Calculated properties

Calculations on orthorhombic TiPtGa2 [Cmcm] with DFT (r2SCAN) yield a saturation magnetic polarisation Js of 0.090 T and a spin polarization at EF of 38 %.
With DFT (r2SCAN), we obtain for Cs4K2CuSi2O8 [P42/mnm] a saturation magnetic polarisation Js of 0.035 T.
Calculations on YCo5Ga7 [Imm2] with DFT (r2SCAN) yield a saturation magnetic polarisation Js of 0.41 T and a spin polarization at EF of -34 %.
With r2SCAN+rVV10, we obtain for K3CePa2Te6 [C2/m] a saturation magnetic polarisation Js of 0.13 T and a spin polarization at EF of 97 %.